When the neutral C vacancy in ordered Si₃.₅Ge₂.₅C (C2) (56-atom cell, from the pure elements) is calculated with r2SCAN+SOC (remark: doubtful: it includes the strain energy of another functional's geometry), the defect formation energy is 2.32 eV.